1. amorphous InGaZnO₄ with a low mass density of 4.75 g cm⁻³, 12 O atoms (those within 4 Å of the defect) at an O vacancy (charge +2; the missing O was bonded to 1 In, 1 Ga and 1 Zn; nearest metals Ga at 2.1 Å, In at 2.5 Å, Zn at 2.5 Å, In at 3.3 Å and Ga at 3.4 Å): DFT-r2SCAN (remark: not checked against measurements; a learned potential made the glass; without the cell's charged background, about 0.2 eV higher per unit of positive charge) average initial-state O 1s core-level binding energy shift relative to the same atoms in the defect-free structure 0.33 eV